First-principles data

When the v_O–In_Hf complex in monoclinic hafnium dioxide in P21/c (charge -2, spin 1/2, on the O site with 3 Hf at a mean 2.08 Å, about C1 symmetry, nucleus: O with 3 Hf at 2.04 to 2.14 Å, 3.78 Å from the atom with the most spin) is calculated with HSE06 hybrid DFT, the Np↑ − Np↓ in the atom's PAW sphere is 0.005 electrons.